Computed values

ωB97M-V/SMD//B3LYP-D4 run on fourth transition state in the aqueous cleavage of the Ge-O bond of Ge(OH)3-OGe(OH)3 (a cluster model of GeO2) by acid hydrolysis with H3O⁺, 6 further explicit waters, etchant at 1 mol/L, associative path; at this point: Ge-O breaks finished: Ge(central)–O(leaving) Wiberg index = 0.17, charge of the central Ge in Knizia's intrinsic atomic orbital scheme = 1.76 e, IAO atomic charge on the departing O atom = -0.82 e
optB88-vdW//rev-vdW-DF2 run on the reaction NH* → H* + N* on Al/Co-terminated CoAl(110) precovered with 6.6 AlCl per nm², 0.91 nm² cell (remark: not checked against measurements) finished: reaction energy for separately adsorbed reactants and products = 0.16 eV
r²SCAN+rVV10 run on individual Nb atom on the (100) surface of Pd (remark: this method missed its lab check on metal adatoms; the adatom is metastable, as it's lower once it enters or rearranges the surface; the slab's magnetism may be an artefact) finished: adsorption energy referenced to the isolated gas-phase atom (negative if bound) = -7.089 eV
optB88-vdW//rev-vdW-DF2 run on SiH₂I₂* → SiHI₂* + H* on Ni/Si-terminated NiSi(111) with 1.3 iPr-amd per nm², 1.54 nm² cell, iPr-amd: N,N'-diisopropylacetamidinate (remark: the same calculation in rev-vdW-DF2 missed its lab check on clean surfaces' barriers) finished: Ea,rev (from separately adsorbed products) = 1.31 eV